Computed values

According to DFT (LDA), tetragonal intermetallic Co2NiAl (space group No. 123) (remark: doubtful: it includes the strain energy of another functional's geometry) has a Ni3Al–Co3Al mixing energy (Pm-3m endmembers as reference) of 9.401 meV/atom.
According to PBEsol+SOC, Co5NiAl2 (space group I4/mmm) (remark: doubtful: it includes the strain energy of another functional's geometry) has a Ni3Al–Co3Al mixing energy (Pm-3m endmembers as reference) of -3.777 meV/atom.